Simulation summary

- diamond cubic Si in Fd-3m, C on Si's site next to N on Si's site, charge 0, C3v symmetry, atom: the defect's N, with 3 Si as neighbours: r2SCAN Einstein frequency along the stiffest axis (all other atoms fixed) 614 cm-1, Einstein wavenumber along the intermediate principal axis (all other atoms fixed) 608 cm-1, Einstein wavenumber along the softest principal axis (all other atoms fixed) 338 cm-1
- HfO2 in Pca21, interstitial H next to interstitial H, charge 0, C1 symmetry, atom: the other of the defect's two H, with 1 H and 3 Hf as neighbours: r2SCAN Einstein frequency along the stiffest axis (all other atoms fixed) 3095 cm-1, Einstein wavenumber along the intermediate principal axis (all other atoms fixed) 1130 cm-1, Einstein wavenumber along the softest principal axis (all other atoms fixed) 678 cm-1
- 4H-SiC, (O(C) + Ge(Si)) complex, 4H polytype, charge 0, C1 symmetry, atom: the defect's O, with 2 Si as neighbours: HSE06 at r2SCAN's lattice Einstein frequency along the stiffest axis (all other atoms fixed) 807 cm-1
- α-quartz SiO2 in P3221, B on Si's site next to Ga on Si's site, charge -1, C1 symmetry, atom: the defect's B, with 4 O as neighbours: r2SCAN Einstein frequency along the stiffest axis (all other atoms fixed) 902 cm-1, Einstein wavenumber along the intermediate principal axis (all other atoms fixed) 773 cm-1, Einstein wavenumber along the softest principal axis (all other atoms fixed) 661 cm-1
- beta-Si3N4 in P63/m, (V(N) + B(Si)) complex, charge +2, Cs symmetry, atom: the defect's B, with 3 N as neighbours: r2SCAN Einstein frequency along the stiffest axis (all other atoms fixed) 969 cm-1, Einstein wavenumber along the intermediate principal axis (all other atoms fixed) 923 cm-1, Einstein wavenumber along the softest principal axis (all other atoms fixed) 608 cm-1